{"compound": "gas-phase dissociative attachment (e + GaCl3(CO) → Cl + GaCl2(CO)⁻, anion made up of weakly associated fragments)", "method": "ωB97M-V//ωB97X-D3(BJ)", "remark": "not checked against measurements", "thermochemical threshold Eth(0 K) [eV]": 1.17}
{"compound": "reaction Rh(C2H4)2Cp(g) + 49/2 H2O2(g) → Rh(s) + 9 CO2(g) + 31 H2O(g)", "method": "optB88-vdW//rev-vdW-DF2", "remark": "this method missed its lab check, putting depositions too far uphill", "electronic reaction energy ΔEr [eV]": -76.70, "ΔG_rxn (200 °C, each gas at 1 bar) [eV]": -86.40, "ΔG_rxn (300 °C, each gas at 1 bar) [eV]": -88.33, "ΔG_rxn (400 °C, each gas at 1 bar) [eV]": -90.20}
{"compound": "gaseous MoOF2", "system": "10 Pa in N2 diluent (100 Pa)", "method": "unimolecular rate theory on r2SCAN-D4//PBE0-D3(BJ)", "remark": "the same calculation in ωB97M-V missed its lab check on main-group rates", "log₁₀ k_uni,tot (s⁻¹), upper bound for one-step decomposition at T = 100 °C": -61.6, "log₁₀ k_uni,tot (s⁻¹), upper bound for one-step decomposition at T = 200 °C": -45.8, "log₁₀ k_uni,tot (s⁻¹), upper bound for one-step decomposition at T = 300 °C": -35.6, "log₁₀ k_uni,tot (s⁻¹), upper bound for one-step decomposition at T = 400 °C": -28.5}
{"compound": "coherently strained Zr on TiN(111) with a full O monolayer where the next N layer would sit", "method": "r2SCAN+rVV10", "remark": "this method missed its lab check on wetting; an idealized termination", "ΔEf (ML 1) per atom vs. unstrained bulk metal, negative for wetting [eV]": 0.41, "layer 2 addition energy per atom, relative to the equilibrium bulk metal [eV]": -0.12, "layer 3 addition energy per atom, relative to the equilibrium bulk metal [eV]": 0.20, "Δγ = (EML/sub − E_sub − N E_bulk)/A [J m⁻²]": 0.85, "energy released per atom on forming the first monolayer from free gas-phase atoms (positive if exothermic) [eV]": 5.55}